Computed values

Sc4As3Se (Cmmm, orthorhombic) by DFT (r2SCAN) => bulk elastic modulus 92 GPa
FeCoSi (Pnma, orthorhombic) by DFT (r2SCAN) => bulk elastic modulus 187 GPa
LaNi3In2 (P-62m, hexagonal) by DFT (r2SCAN) => bulk elastic modulus 104 GPa
La3AlC3 (Pmma, orthorhombic) by r2SCAN+rVV10 => bulk elastic modulus 66 GPa
Cu2ZnGeTe3S (P1) by DFT (r2SCAN) => bulk elastic modulus 59 GPa
LaNi2B2 (I4/mmm, tetragonal) by DFT (r2SCAN) => bulk elastic modulus 124 GPa
TbCu4Ag (F-43m, cubic) by DFT (r2SCAN) => bulk elastic modulus 120 GPa
BaZnS2 (Pnma) by DFT (r2SCAN) => bulk elastic modulus 53 GPa
perovskite potassium magnesium trifluoride by r2SCAN+rVV10 => bulk elastic modulus 81 GPa [expt.: bulk modulus 75 GPa (cubic perovskite, adiabatic)]
Mg2Ag5Sn (Pbam, orthorhombic) by r2SCAN+rVV10 => bulk elastic modulus 86 GPa
barium nickel tantalate (P-3m1, trigonal) by r2SCAN+U => bulk elastic modulus 154 GPa
Mo2Si (I4/mcm, tetragonal) by DFT (r2SCAN) => bulk elastic modulus 260 GPa
Ba4Zr3O10 (I4/mmm, tetragonal) by r2SCAN+rVV10 => bulk elastic modulus 143 GPa
CrOF (Pmmn, orthorhombic) by r2SCAN+U+rVV10 => bulk elastic modulus 84 GPa
Ho2CdS4 spinel by DFT (r2SCAN) => bulk elastic modulus 70 GPa
Tl2Ca3O6 (Pbam, orthorhombic) by DFT (r2SCAN) => bulk elastic modulus 112 GPa
Ag16Hg8FeSn7Se8S24 (Cm, monoclinic) by r2SCAN+rVV10 => bulk elastic modulus 51 GPa
Mo2Te3Se (P-6m2) by r2SCAN+rVV10 => bulk elastic modulus 42 GPa
Ti2CN (R-3m, rhombohedral) by DFT-PBEsol => bulk elastic modulus 286 GPa
Hf2Nb2Rh (I4/mmm, tetragonal) by DFT (r2SCAN) => bulk elastic modulus 163 GPa
Ba2Ag2Te3 (C2/m) by r2SCAN+rVV10 => bulk elastic modulus 38 GPa
Ga15MoSe40 (P1) by r2SCAN+rVV10 => bulk elastic modulus 19 GPa
TmNiGe3 (Cmmm) by DFT (r2SCAN) => bulk elastic modulus 110 GPa
Cs3AuGe4 (Pmmn, orthorhombic) by DFT (r2SCAN) => bulk elastic modulus 18 GPa